Computed values

Within HSE06, the (100) surface of CsCuSe (space group Cmcm) (5.4 Å film) is found to have an electron affinity χ of 0.7 eV. Within HSE06, a (010)-oriented Ti2N2O surface (space group Cmc21) (6.0 Å slab) is found to have an electron affinity χ of 2.2 eV.